Calculated properties

With HSE06, we obtain for Mn₂Fe₂Pd₃Ni [F222] (remark: doubtful: it includes the strain energy of another functional's geometry) an energy relative to the composition-weighted average of Mn₄Pd₃Ni and Fe₄Pd₃Ni in their I4/mmm forms of 67.63 meV per atom.